DFT results

a regular Si-Si bond with added NH near the interface of Si4O5N2 on Si(001) (at a depth of 1.0 Å in the Si from interface 1) was studied in r2SCAN (remark: one site in one model; a lower structure may be missing; not checked against measurements), where its passivation reaction energy (negative if exothermic) exchanging atoms with N2 molecules and H2 molecules (Fermi level at mid-gap of Si) equals -1.92 eV and its passivation reaction energy (negative if exothermic) from NH3, releasing H2 (Fermi level at mid-gap of Si) equals -0.93 eV.
an O vacancy with added NH near the interface of amorphous HfO2 on amorphous InGa3Zn2O8 (0.2 Å into the amorphous HfO2 from interface 1) was studied in HSE06 (remark: one site in one model; includes a wider rearrangement of the stack; a lower structure may be missing; the passivant doesn't stay bonded at the defect; not checked against measurements), where its passivation reaction energy (negative if exothermic) exchanging atoms with N2 molecules and H2 molecules (Fermi level at mid-gap of amorphous InGa3Zn2O8) equals -1.18 eV and its passivation reaction energy (negative if exothermic) from NH3, releasing H2 (Fermi level at mid-gap of amorphous InGa3Zn2O8) equals -0.06 eV.
Within HSE06, a near-interfacial (V_O + NH) defect in a-SiO₂/a-InGaZnO₄ heterostructure model 2 (0.5 Å deep in a-InGaZnO₄, measured from interface 1) (remark: one site in one model; includes a wider rearrangement of the stack; a lower structure may be missing; not checked against measurements) is found to have a passivation reaction energy (negative if exothermic) exchanging atoms with N2 molecules and H2 molecules (Fermi level at mid-gap of amorphous InGaZnO4) of 0.86 eV and a passivation reaction energy (negative if exothermic) from NH3, releasing H2 (Fermi level at mid-gap of amorphous InGaZnO4) of 1.97 eV.